{"compound": "KYIn2I5Cl", "space_group": "P1", "method": "GGA-PBEsol", "static dielectric constant": 11.0}